Computed values

| Crystal | Symmetry | Theory | Remark | Result |
|---|---|---|---|---|
| Ti₃LiN₄ | #65 | r2SCAN meta-GGA | - | density of electronic states at εF 0.18 per eV per atom |
| Rb2KHgF5 | Immm | r²SCAN shifted to the HSE06 gap | - | n (E ∥ a, λ = 589 nm) 1.52; refractive index at 589 nm for light polarized along b 1.49; refractive index nc at 589 nm 1.50 |
| Sm₃RbF₁₀ | #225 | HSE06 hybrid DFT | 4f levels left out | calculated band gap 9.00 eV |
| Sn4SiTe6 | Cc | r²SCAN+rVV10 | - | n(Te 5p) per atom summed over filled states 4.3; occupied Te 5p band center relative to the valence band maximum -2.77 eV |
| BaSrSeS | R3m | r²SCAN+rVV10 | - | volume 31.5 Å³ per atom |
| Hg₂Li₃SbO₆ | #12 | r2SCAN meta-GGA | - | formation energy from the elements -1.37 eV per atom |
| SrRu2O8 | R-3 | r2SCAN meta-GGA | - | bulk modulus K 24 GPa |
| C₆H₆CuN₅ | #59 | r²SCAN+rVV10 | - | formation energy from the elements 0.10 eV per atom |
| Ga₄PtBa₄ | #137 | r2SCAN meta-GGA | - | magnitude of e²qQ/h at the Ga site 12.2 MHz; maximum gallium nuclear quadrupole resonance (NQR) frequency 6.32 MHz |
| CrLi₂F₆ | #14 | r²SCAN+U shifted to the HSE06 gap | - | refractive index at 589 nm for light polarized at 48° to a 1.60; refractive index at 589 nm for light polarized along b 1.64; principal refractive index at 589 nm (axis inclined 21° to c) 1.67 |
| BiPdBa | #194 | r²SCAN+rVV10 | - | reflectance dip wavelength 420 nm; minimum reflectance of the dip 18 % |
| Rb₅IO₆ | #12 | r2SCAN meta-GGA | - | volume 19.7 Å³ per atom |
| CoMg₂LaSr | #123 | r2SCAN meta-GGA | - | Co-site Vzz 5.47 ×10²¹ V/m²; (Vxx − Vyy)/Vzz at the Co site 0.00; magnitude of e²qQ/h at the Co site 55.5 MHz; maximum cobalt nuclear quadrupole resonance (NQR) frequency 11.9 MHz |
| Ba₅As₂O₁₂S₂ | #6 | r2SCAN meta-GGA | - | conduction-band effective mass 0.52 m0 |
| AuSiTe | #62 | r²SCAN+rVV10 | - | average volume of gold atoms by Bader partitioning 26.3 Å^3; average volume of silicon atoms by Bader partitioning 14.2 Å^3; average volume of tellurium atoms by Bader partitioning 37.3 Å^3 |
| RbCs₃OCl₂ | #71 | r²SCAN+rVV10 | - | n(Cl 3p) per atom summed over filled states 5.8; occupied Cl 3p band center relative to the valence band maximum -4.40 eV |